Calculated properties

Compound & Space group & Case & Theory & Remark & Result \\
\hline
trigonal F6KLiRh & P312, #149 & neutral vacant fluorine site, 27 atoms per supercell & DFT (PBEsol) & - & total spin moment per cell 2 Bohr magnetons; largest atomic spin magnetic moment 0.495 Bohr magnetons \\
tetragonal Al3In4N7 & I-4m2, #119 & lead on the indium site (site 1 of 2), doped with 25% lead & optB88-vdW & doubtful & total spin moment per cell 0.056 Bohr magnetons; largest atomic spin magnetic moment 0.016 Bohr magnetons \\
chalcopyrite ZnGeAs2 & I-42d & W substituting for Ge, 1 in 10 & r²SCAN+D3(BJ) & - & total spin moment per cell 2 Bohr magnetons; largest atomic spin magnetic moment 1.150 Bohr magnetons \\
MgVO3 & Cmcm & Ni substituting for V, 25% Ni & DFT (r2SCAN) & - & total spin moment per cell 5 Bohr magnetons \\
monoclinic BaV2O6 (barium metavanadate) & C2/m, #12 & neutral vacant oxygen site (site 3 of 3), 27 atoms per supercell & PBEsol+U & - & total spin moment per cell 2 Bohr magnetons; largest atomic spin magnetic moment 1.715 Bohr magnetons \\
ZrSSe & Pm & Nb substituting for Zr (next to 4 S and 2 Se), 1 in 8 & rVV10 & doubtful & total spin moment per cell 1 Bohr magnetons; largest atomic spin magnetic moment 0.508 Bohr magnetons \\
Al7P5Sb2 & Cm & Ru substituting for Al (site 1 of 7), 1 in 21 & hybrid DFT (HSE06) & doubtful & total spin moment per cell 0.500 Bohr magnetons; largest atomic spin magnetic moment 0.045 Bohr magnetons \\
monoclinic Bi2LiO6Ru & P2_1/c, #14 & neutral vacant lithium site, 40 atoms per supercell & vdW-DF2 & not the ground state; doubtful: the moment doesn't fit the electron count, so bands are partly filled on this k-mesh & total spin moment per cell 10.4 Bohr magnetons; largest atomic spin magnetic moment 1.579 Bohr magnetons \\
orthorhombic CaMnOS & Cmc2_1, #36 & neutral hydrogen interstitial defect, 32 atoms per supercell & LDA+U & not the ground state & total spin moment per cell 39 Bohr magnetons; largest atomic spin magnetic moment 4.540 Bohr magnetons \\
rhombohedral Ba2LaO6Ta & R-3, #148 & cerium on the barium site, doped with 25% cerium & DFT (PBEsol) & doubtful: the moment doesn't fit the electron count, so bands are partly filled on this k-mesh & total spin moment per cell 1.66 Bohr magnetons; largest atomic spin magnetic moment 1.027 Bohr magnetons \\
α-trilithium nitride & - & carbon on the nitrogen site, 1 out of 8 & DFT (PBEsol) & - & total spin moment per cell 0.977 Bohr magnetons; largest atomic spin magnetic moment 0.400 Bohr magnetons \\
rhombohedral Br3InTl & R3, #146 & mercury on the indium site (site 2 of 2), 1 out of 6 & hybrid DFT (HSE06) & doubtful & total spin moment per cell 0.500 Bohr magnetons; largest atomic spin magnetic moment 0.164 Bohr magnetons \\